Simulation summary

When WReO<sub>6</sub> in P4/mmm is calculated with DFT (PBE), the ρ<sub>calc</sub> is 6.973 g/cm3, the ⟨d<sub>NN</sub>⟩ is 1.899 Å, the lattice constant a is 3.814 Å, the unit cell dimension c is 7.631 Å and the mean Re-site bond distance (CN = 6) is 1.900 Å.